| Formula | Symmetry | Theory | Energy of mixing ΔE_mix (reference states: Rh3P3I5Cl and Ir3P3I5Cl, both in space group P31m) [meV per atom] |
|---|---|---|---|
| IrRh2P3I5Cl | Cm, monoclinic | DFT (LDA) | -2.039 |